First-principles data

compound & case & method & remark & reaction energy of the ligand's uptake [eV] \\
\hline
ZnCl2(100) (δ polymorph) & reaction Zn(OCH3)* + Cl* + CH3OH(g) → Zn(OCH3)2* + HCl(g) at a top Zn atom (originally bonded to 4 Cl), 1.82 nm² surface cell & r2SCAN+rVV10 & not checked against measurements & 0.60 \\